Compound & Space group & experimental value & Method & Result \\
\hline
AuNiSr$_2$As$_2$ & P$\bar{6}$m2 & - & r2SCAN & magnetic moment per atom 0.0 μB per atom \\
GdNaSiS$_4$ & P2$_1$ & - & r2SCAN & b-axis hole effective mass 1.2 mₑ; hole effective mass along a direction 12° from [10$\bar{1}$] 1.6 mₑ; effective hole mass m$_h$ parallel to [101] 12 mₑ \\
V2O3 & C2/c & V2O3 (corundum, R-3c): density = 4.87 g/cm³ (given as specific gravity) & r2SCAN+U & energy above the convex hull 0.0 meV atom⁻¹; crystal density 4.91 g/cm³ \\
Al$_2$MgY & P4/mmm & - & r2SCAN & ⟨ε$_2$^inter⟩ (800–2500 nm) 20 \\
Sn$_3$InZr$_5$ & P6$_3$/mcm & - & r2SCAN & ⟨ε$_2$^inter⟩ (800–2500 nm) 27 \\
Sn$_4$PSe$_3$ & P2/c & - & r2SCAN+rVV10 & formation energy from the elements -0.3 eV per atom \\
RuLiCs$_2$Br$_6$ & P$\bar{3}$m1 & - & HSE06 & theoretical smallest direct band-gap energy E$_g$,dir 1.99 eV \\
PtRhHf & P6$_3$/mmc & - & r2SCAN & nearest-neighbour bond length d(Hf–Rh) 2.61 Å; first-neighbor distance r(Pt–Pt) 2.75 Å \\
LaIr2O6 & P-31m & - & r2SCAN & m$_n$* parallel to the (001) plane 3.6 mₑ \\
AlSc$_6$As$_2$Se$_3$ & C2/m & - & r2SCAN & optical absorption per unit volume of a small spherical particle in water between 400 and 700 nm 18 μm²/μm³; optical absorption per unit volume of a small spherical particle in water between 700 and 1350 nm 9.1 μm²/μm³ \\
In$_4$Rh$_5$Fe & P4/mmm & - & r2SCAN & zz component of the Fe electric-field-gradient tensor in its principal axis system 2.70 ×10²¹ V/m²; Fe-site field-gradient asymmetry parameter 0.00 \\
PaLa$_2$NaS$_6$ & R3 & - & HSE06 & theoretical bandgap 3.3 eV \\
Pt$_5$RhBa$_{12}$ & C2/m & - & r2SCAN+rVV10 & elastic tensor component C$_{11}$ 36.9 GPa; elastic tensor component C$_{12}$ 12.9 GPa; elastic tensor component C$_{13}$ 8.5 GPa; elastic tensor component C$_{22}$ 36.8 GPa; elastic tensor component C$_{23}$ 8.4 GPa; elastic tensor component C$_{33}$ 16.9 GPa \\
ordered Mg$_{0.9375}$Zn$_{0.0625}$ & P$\bar{6}$m2 & - & r2SCAN & plasma frequency ω$_p$ 6.20 eV; root mean square (RMS) electron velocity on the Fermi surface 9.38 ×10⁵ m/s; interconnect figure of merit ρλ 12.7 ×10⁻¹⁶ Ω m²; minimum unscreened plasma frequency 6.19 eV; Drude plasma energy (maximum over directions) 6.22 eV; figure of merit ρλ along the optimal transport axis 12.5 ×10⁻¹⁶ Ω m² \\
namansilite (MnNaSi$_2$O$_6$) & - & - & r2SCAN+U & average volume of sodium atoms by Bader partitioning 7.8 Å³; average volume of manganese atoms by Bader partitioning 7.8 Å³; average volume of silicon atoms by Bader partitioning 2.8 Å³; average volume of oxygen atoms by Bader partitioning 14.2 Å³ \\
Ga$_2$MnTeS$_3$ & P1 & - & r2SCAN & m$_e$* 1.90 mₑ \\
La2ZnS4 & Pnma & - & r2SCAN+rVV10 & occupied S 3p band center relative to the valence band maximum -1.32 eV \\
PdCu5Si2 & Immm & - & r2SCAN & width of the energy range where the principal components of Re ε differ in sign 0.00 eV; ⟨ε$_2$^inter⟩ (800–2500 nm) 31 \\
RhMgLiH$_6$ & P$\bar{4}$3m & - & r2SCAN & conduction-band density-of-states effective mass 1.2 mₑ; effective DOS N$_c$ (T = 300 K) 3.4e+19 cm⁻³; CB1–CB2 separation 0.00 eV; m$_h$* 0.79 mₑ; hole density-of-states effective mass 4.9 mₑ; effective density of states at the valence band edge at 300 K 2.7e+20 cm⁻³ \\
GaAg$_2$TeSe$_4$ & P1 & - & r2SCAN+rVV10 & PDOS(E$_F$) of silver 4d orbitals per eV per atom of Ag 0.19; PDOS(E$_F$) of gallium 4s orbitals per eV per atom of Ga 0.019; PDOS(E$_F$) of gallium 4p orbitals per eV per atom of Ga 0.049; PDOS(E$_F$) of tellurium 5s orbitals per eV per atom of Te 0.019; PDOS(E$_F$) of tellurium 5p orbitals per eV per atom of Te 0.86; PDOS(E$_F$) of selenium 4p orbitals per eV per atom of Se 0.42 \\
AgCuCa$_2$ & Amm2 & - & r2SCAN & rigidity modulus 17.9 GPa; elastic modulus 46.7 GPa; Poisson ratio 0.30; crystal density 4.13 g/cm³; bulk modulus of elasticity 39.1 GPa; A^U 0.39 \\
Ba$_2$CaP$_2$O$_8$ & C2/m & - & r2SCAN & theoretical smallest direct band-gap energy E$_g$,dir 4.57 eV \\
Ni$_3$Mg$_2$P & P6$_3$/mmc & - & r2SCAN & optical absorption per unit volume of a small spherical particle in water between 400 and 700 nm 16 μm²/μm³; optical absorption per unit volume of a small spherical particle in water between 700 and 1350 nm 6.0 μm²/μm³ \\
CuSF & P$\bar{1}$ & - & r2SCAN & elastic tensor component C$_{45}$ 8.5 GPa; elastic tensor component C$_{46}$ 4.2 GPa; elastic tensor component C$_{56}$ -3.4 GPa \\